| crystal | system | theory | remark | result |
|---|---|---|---|---|
| In2O3 in the Ia-3 structure with 3.12% substitution of In by Hf (9.5×10²⁰ cm⁻³) | neutral dopants periodically arranged on sites of symmetry 2 with 6-fold oxygen coordination, undoped lattice constants from r2SCAN, SOC omitted | LAK on r²SCAN geometries | the same calculation in HSE06 missed its lab check; another form is close in energy, and other methods may prefer it | rise of the absorption edge (undoped host with as many electrons in rigid bands) 1.184 eV; optical effective mass (undoped host with as many electrons in rigid bands) 0.392 m_e; unscreened plasma energy (undoped host with as many electrons in rigid bands) 1.83 eV |
| crystalline InGaZnO4 (R3m) at a substitutional Ti doping level of 3.1×10²¹/cm³ (Zn-site fraction 25%) | Ga and Zn on separate crystal planes, periodically arranged neutral dopants, cell fixed to the undoped r2SCAN one, spin-orbit interaction omitted | HSE06 on r²SCAN geometries | this method missed its lab check; dopant states pin the Fermi level, so the carrier count is an estimate | rise of the absorption edge (undoped host with as many electrons in rigid bands) 1.882 eV; optical effective mass (undoped host with as many electrons in rigid bands) 0.616 m_e; unscreened plasma energy (undoped host with as many electrons in rigid bands) 2.44 eV |
| InGaZnO4 (R3m) with Ge on 6.25% of the In sites (7.7×10²⁰ cm⁻³) | crystal with Ga and Zn in separate layers, periodic array of neutral dopants, at the undoped r2SCAN lattice, no spin-orbit coupling | TASK on r²SCAN geometries | the same calculation in HSE06 missed its lab check | rise of the absorption edge (undoped host with as many electrons in rigid bands) 0.922 eV; optical effective mass (undoped host with as many electrons in rigid bands) 0.402 m_e; unscreened plasma energy (undoped host with as many electrons in rigid bands) 1.62 eV |
| InAs (F-43m) with Zn on 3.12% of the In sites (5.6×10²⁰ cm⁻³) | periodic array of neutral dopants, at the undoped r2SCAN+rVV10 lattice, no spin-orbit coupling | LAK on r²SCAN geometries | the same calculation in HSE06 missed its lab check | rise of the absorption edge (undoped host with as many holes in rigid bands) 0.353 eV; optical effective mass (undoped host with as many holes in rigid bands) 0.490 m_e; unscreened plasma energy (undoped host with as many holes in rigid bands) 1.25 eV |
| crystalline InGaZnO4 (R3m) containing 7.7×10²⁰ cm⁻³ of substitutional Si on 6.25% of the Ga positions | Ga and Zn on separate crystal planes, periodically arranged neutral dopants, cell fixed to the undoped r2SCAN one, spin-orbit interaction omitted | r2SCAN | the same calculation in HSE06 missed its lab check | rise of the absorption edge (undoped host with as many electrons in rigid bands) 1.005 eV; optical effective mass (undoped host with as many electrons in rigid bands) 0.391 m_e; unscreened plasma energy (undoped host with as many electrons in rigid bands) 1.64 eV |
| InAs (space group F-43m) doped with 5.6×10²⁰ cm⁻³ S occupying 3.12% of the As sublattice | ordered doping with neutral centers, lattice parameters constrained to undoped r2SCAN+rVV10 values, excluding spin-orbit coupling | r2SCAN | the same calculation in HSE06 missed its lab check | rise of the absorption edge (undoped host with as many electrons in rigid bands) 1.426 eV; optical effective mass (undoped host with as many electrons in rigid bands) 0.237 m_e; unscreened plasma energy (undoped host with as many electrons in rigid bands) 1.80 eV |
| GaN (space group P6_3mc) doped with 9.2×10²⁰ cm⁻³ of Sn replacing 2.08% of the Ga atoms | periodically repeated neutral dopants, lattice constants fixed at the undoped r2SCAN values, no SOC | HSE06 on r²SCAN geometries | this method missed its lab check | rise of the absorption edge (undoped host with as many electrons in rigid bands) 1.324 eV; optical effective mass (undoped host with as many electrons in rigid bands) 0.406 m_e; unscreened plasma energy (undoped host with as many electrons in rigid bands) 1.76 eV |
| heavily silicon-doped InAs (F-43m, 1.1×10²¹ dopant atoms/cm³ on 6.25% of the indium sites) | ordered doping with neutral centers, lattice parameters constrained to undoped r2SCAN+rVV10 values, excluding spin-orbit coupling | LAK on r²SCAN geometries | the same calculation in HSE06 missed its lab check | rise of the absorption edge (undoped host with as many electrons in rigid bands) 1.425 eV; optical effective mass (undoped host with as many electrons in rigid bands) 0.270 m_e; unscreened plasma energy (undoped host with as many electrons in rigid bands) 2.38 eV |
| crystalline InGaZnO4 (R3m) at a substitutional Si doping level of 3.1×10²¹/cm³ (Zn-site fraction 25%) | Ga and Zn on separate crystal planes, periodically arranged neutral dopants, cell fixed to the undoped r2SCAN one, spin-orbit interaction omitted | TASK on r²SCAN geometries | the same calculation in HSE06 missed its lab check | rise of the absorption edge (undoped host with as many electrons in rigid bands) 2.625 eV; optical effective mass (undoped host with as many electrons in rigid bands) 0.783 m_e; unscreened plasma energy (undoped host with as many electrons in rigid bands) 3.29 eV |
| Ia-3 In2O3 containing 1.9×10²¹ Mo atoms/cm³ in place of 6.25% of the In atoms | neutral dopants periodically arranged on sites of symmetry -3 with 6-fold oxygen coordination, undoped lattice constants from r2SCAN, SOC omitted | r2SCAN | the same calculation in HSE06 missed its lab check; another form is close in energy, and other methods may prefer it; dopant states pin the Fermi level, so the carrier count is an estimate | rise of the absorption edge (undoped host with as many electrons in rigid bands) 0.539 eV; optical effective mass (undoped host with as many electrons in rigid bands) 0.281 m_e; unscreened plasma energy (undoped host with as many electrons in rigid bands) 1.01 eV |
| In2O3 (Ia-3) with Ta on 3.12% of the In sites (9.5×10²⁰ cm⁻³) | periodic array of neutral dopants, site beside 6 O, at the undoped r2SCAN lattice, site symmetry 2, no spin-orbit coupling | TASK on r²SCAN geometries | the same calculation in HSE06 missed its lab check; another form is close in energy, and other methods may prefer it | rise of the absorption edge (undoped host with as many electrons in rigid bands) 1.623 eV; optical effective mass (undoped host with as many electrons in rigid bands) 0.461 m_e; unscreened plasma energy (undoped host with as many electrons in rigid bands) 2.39 eV |
| GaAs (space group F-43m) doped with 8.1×10²⁰ cm⁻³ S occupying 3.7% of the As sublattice | periodically repeated neutral dopants, lattice constants fixed at the undoped r2SCAN values, no SOC | r2SCAN | the same calculation in HSE06 missed its lab check | rise of the absorption edge (undoped host with as many electrons in rigid bands) 0.826 eV; optical effective mass (undoped host with as many electrons in rigid bands) 0.204 m_e; unscreened plasma energy (undoped host with as many electrons in rigid bands) 2.34 eV |
| crystalline InGaZnO4 (R3m) at a substitutional Hf doping level of 3.1×10²¹/cm³ (Zn-site fraction 25%) | Ga and Zn on separate crystal planes, periodically arranged neutral dopants, cell fixed to the undoped r2SCAN one, spin-orbit interaction omitted | r2SCAN | the same calculation in HSE06 missed its lab check | rise of the absorption edge (undoped host with as many electrons in rigid bands) 2.686 eV; optical effective mass (undoped host with as many electrons in rigid bands) 0.797 m_e; unscreened plasma energy (undoped host with as many electrons in rigid bands) 3.26 eV |
| monoclinic β-Ga2O3 (C2/m) with 5.56% of the O atoms replaced by F (3.2×10²¹ cm⁻³) | uncharged dopants in a regular array, each next to 3 gallium atoms (1 in tetrahedral positions), r2SCAN lattice as before doping, mirror-only site symmetry, SOC ignored | HSE06 on r²SCAN geometries | this method missed its lab check; another form is close in energy, and other methods may prefer it | rise of the absorption edge (undoped host with as many electrons in rigid bands) 1.958 eV; optical effective mass (undoped host with as many electrons in rigid bands) 0.564 m_e; unscreened plasma energy (undoped host with as many electrons in rigid bands) 2.78 eV |
| GaAs (space group F-43m) doped with 6.9×10²⁰ cm⁻³ Si occupying 3.12% of the As sublattice | periodically repeated neutral dopants, lattice constants fixed at the undoped r2SCAN values, no SOC | r2SCAN | the same calculation in HSE06 missed its lab check | rise of the absorption edge (undoped host with as many holes in rigid bands) 0.417 eV; optical effective mass (undoped host with as many holes in rigid bands) 0.409 m_e; unscreened plasma energy (undoped host with as many holes in rigid bands) 1.52 eV |
| Te-doped Ge (Fd-3m, 3.12 at.% substitutional Te, 1.4×10²¹ cm⁻³) | neutral dopants arranged periodically, fixed undoped r2SCAN cell, without spin-orbit interaction, E_c evaluated at L | TASK on r²SCAN geometries | the same calculation in HSE06 missed its lab check; the sampled k-points may miss some valleys | rise of the absorption edge (undoped host with as many electrons in jellium) 0.830 eV; optical effective mass (undoped host with as many electrons in jellium) 0.234 m_e; unscreened plasma energy (undoped host with as many electrons in jellium) 4.01 eV |